Computed values

Q: What does DD-PBE0 on HSE06 geometries give for a Sr dopant on a Hf site (Sr_Hf) in HfO2 in Pca2_1, No. 29 (charge -1, spin 1/2, about C1 symmetry, nucleus: Hf with 7 O at 2.02 to 2.27 Å, 4.0 Å from the atom with the most spin) (remark: this charge is never the stable one; the electron may be partly the host's own)?
A: The Voronoi atomic spin population ρ is 0.009 electrons.

Q: What does optB88-vdW//rev-vdW-DF2 give for O3 adsorbed on Ru(0001) with a precoverage of 2.9 PF3 nm⁻² (1.02 nm² cell) (remark: the same calculation in rev-vdW-DF2 missed its lab check on clean surfaces; an adsorbed state may be short-lived; only a state on top of the layer, and a chemisorbed one may have been missed; it may split as it lands)?
A: The adsorption energy E_ads (negative = bound) is -0.19 eV.